LAK on r2SCAN geometries gives an In atom (neighbours O at 2.04, 2.13, 2.19, 2.20 and 2.24 Å; nearest metal Ga at 3.13 Å; 2.39 Å from the defect) at an O vacancy (charge +1; the missing O was bonded to 1 In, 1 Ga and 2 Zn; nearest metals Ga at 1.9 Å, Zn at 2.3 Å, In at 2.4 Å, Zn at 2.4 Å and In at 3.6 Å) in amorphous InGaZnO4 (remark: a learned potential made the glass; it may ionize in a larger cell; this form is never the stable one in HSE06) a s-orbital spin population in the atom's PAW sphere of 0.004 electrons, an α minus β p-electron population in the atom's PAW sphere of 0.001 electrons and a local d spin magnetization in the PAW sphere of 0.003 electrons.